[LDA] LiIrO₂ (P3̄m1, trigonal): volume = 10.0 Å³/atom
[PET-MAD-S 1.6 (machine-learned potential)] stannite-type Cu₂CdSnS₄, +2.4% [100] uniaxial strain (remark: without LO-TO splitting): highest zone-center phonon frequency = 328 cm-1